Calculated properties

According to r2SCAN+U, K2CoO2 (P2_1/c) has an average net Bader charge per K atom of 0.81 e, an average net Bader charge per Co atom of 1.01 e and an average net Bader charge per O atom of -1.32 e.

At the r²SCAN level, SrIrGa4 (Pmma) shows an average net Bader charge per Sr atom of 1.34 e, an average net Bader charge per Ir atom of -1.50 e and an average net Bader charge per Ga atom of 0.04 e.

At the r²SCAN level, Sc2RuAuC (P4/mmm) shows an average net Bader charge per Sc atom of 1.69 e, an average net Bader charge per Ru atom of -0.18 e, an average net Bader charge per Au atom of -1.57 e and an average net Bader charge per C atom of -1.64 e.

At the r2SCAN+rVV10 level, C14H12O3 (P-1) shows an average net Bader charge per C atom of 0.17 e, an average net Bader charge per H atom of 0.11 e and an average net Bader charge per O atom of -1.22 e.

At the r²SCAN level, VFeAl (I4mm) shows an average net Bader charge per V atom of 0.52 e, an average net Bader charge per Fe atom of -1.14 e and an average net Bader charge per Al atom of 0.62 e.

According to r²SCAN, CuGa2Se4 (I-42m) has an average net Bader charge per Cu atom of 0.48 e, an average net Bader charge per Ga atom of 1.06 e and an average net Bader charge per Se atom of -0.65 e.

According to r²SCAN, SrMgPdSn2 (I-4m2) has an average net Bader charge per Sr atom of 1.39 e, an average net Bader charge per Mg atom of 1.52 e, an average net Bader charge per Pd atom of -0.91 e and an average net Bader charge per Sn atom of -1.00 e.

At the r²SCAN level, Sc3Ru2 (I4/mmm) shows an average net Bader charge per Sc atom of 1.37 e and an average net Bader charge per Ru atom of -2.06 e.

According to r²SCAN, Ca2Ag4Zn3Al (P-4m2) has an average net Bader charge per Ca atom of 1.43 e, an average net Bader charge per Ag atom of -0.88 e, an average net Bader charge per Zn atom of -0.10 e and an average net Bader charge per Al atom of 0.98 e.

At the r²SCAN level, Ba2AlGe (Amm2) shows an average net Bader charge per Ba atom of 1.11 e, an average net Bader charge per Al atom of -0.18 e and an average net Bader charge per Ge atom of -2.04 e.

According to r²SCAN, RuIr (Pmma) has an average net Bader charge per Ru atom of 0.26 e and an average net Bader charge per Ir atom of -0.26 e.

At the r²SCAN level, Rb2AgLuF6 (I4/m) shows an average net Bader charge per Rb atom of 0.91 e, an average net Bader charge per Ag atom of 0.79 e, an average net Bader charge per Lu atom of 2.31 e and an average net Bader charge per F atom of -0.82 e.

At the r²SCAN level, Sr2Ag12Al5 (R-3m) shows an average net Bader charge per Sr atom of 1.42 e, an average net Bader charge per Ag atom of -0.57 e and an average net Bader charge per Al atom of 0.79 e.

At the r²SCAN level, HfTiFe (Imma) shows an average net Bader charge per Hf atom of 0.87 e, an average net Bader charge per Ti atom of 0.61 e and an average net Bader charge per Fe atom of -1.48 e.

According to r2SCAN+U, CaNiCoF6 (P42nm) has an average net Bader charge per Ca atom of 1.68 e, an average net Bader charge per Ni atom of 1.51 e, an average net Bader charge per Co atom of 1.56 e and an average net Bader charge per F atom of -0.79 e.

According to r²SCAN, Sc6Ag5Bi (Immm) has an average net Bader charge per Sc atom of 1.51 e, an average net Bader charge per Ag atom of -1.52 e and an average net Bader charge per Bi atom of -1.51 e.

According to r²SCAN, hafnium oxide (C2/m) has an average net Bader charge per Hf atom of 2.71 e and an average net Bader charge per O atom of -1.36 e.

At the r²SCAN level, Co2ZnC (R3m) shows an average net Bader charge per Co atom of 0.38 e, an average net Bader charge per Zn atom of 0.15 e and an average net Bader charge per C atom of -0.92 e.

According to r²SCAN, Ti4PtBi2 (I4/mcm) has an average net Bader charge per Ti atom of 1.18 e, an average net Bader charge per Pt atom of -2.12 e and an average net Bader charge per Bi atom of -1.30 e.

According to r2SCAN+rVV10, LiInZrBr6 (P-31c) has an average net Bader charge per Li atom of 0.91 e, an average net Bader charge per In atom of 0.80 e, an average net Bader charge per Zr atom of 2.27 e and an average net Bader charge per Br atom of -0.66 e.

At the r²SCAN level, Mg6PdO8 (Fm-3m) shows an average net Bader charge per Mg atom of 1.75 e, an average net Bader charge per Pd atom of 1.35 e and an average net Bader charge per O atom of -1.48 e.

At the r2SCAN+U level, Ag3PuBr7 (Cm) shows an average net Bader charge per Ag atom of 0.53 e, an average net Bader charge per Pu atom of 2.06 e and an average net Bader charge per Br atom of -0.52 e.

At the r²SCAN level, Sr3Mg4 (I4/mmm) shows an average net Bader charge per Sr atom of 0.99 e and an average net Bader charge per Mg atom of -0.74 e.

According to r²SCAN, SrCaMg (Pnma) has an average net Bader charge per Sr atom of 0.99 e, an average net Bader charge per Ca atom of 0.79 e and an average net Bader charge per Mg atom of -1.78 e.

At the r²SCAN level, BaPd2Zn3 (Cmcm) shows an average net Bader charge per Ba atom of 1.22 e, an average net Bader charge per Pd atom of -0.71 e and an average net Bader charge per Zn atom of 0.07 e.

At the r2SCAN+rVV10 level, RbNa2BiCl6 (R3) shows an average net Bader charge per Rb atom of 0.88 e, an average net Bader charge per Na atom of 0.88 e, an average net Bader charge per Bi atom of 1.76 e and an average net Bader charge per Cl atom of -0.73 e.

At the r²SCAN level, Ca2YPaO6 (R3) shows an average net Bader charge per Ca atom of 1.58 e, an average net Bader charge per Y atom of 2.23 e, an average net Bader charge per Pa atom of 2.91 e and an average net Bader charge per O atom of -1.38 e.

At the r2SCAN+rVV10 level, Ba2SbO2SI (P2_1/m) shows an average net Bader charge per Ba atom of 1.56 e, an average net Bader charge per Sb atom of 1.55 e, an average net Bader charge per O atom of -1.35 e, an average net Bader charge per S atom of -1.20 e and an average net Bader charge per I atom of -0.77 e.

At the r²SCAN level, Mg2ZnWO6 (R3) shows an average net Bader charge per Mg atom of 1.76 e, an average net Bader charge per Zn atom of 1.36 e, an average net Bader charge per W atom of 3.12 e and an average net Bader charge per O atom of -1.34 e.

According to r²SCAN, MnNiCuAl (F-43m) has an average net Bader charge per Mn atom of 0.57 e, an average net Bader charge per Ni atom of -1.25 e, an average net Bader charge per Cu atom of -0.93 e and an average net Bader charge per Al atom of 1.61 e.

At the r²SCAN level, Ni2Pt5Si (Pbam) shows an average net Bader charge per Ni atom of 0.52 e, an average net Bader charge per Pt atom of -0.50 e and an average net Bader charge per Si atom of 1.48 e.

At the r²SCAN level, FrPaB2O6 (Pmn2_1) shows an average net Bader charge per Fr atom of 0.92 e, an average net Bader charge per Pa atom of 3.08 e, an average net Bader charge per B atom of 2.42 e and an average net Bader charge per O atom of -1.47 e.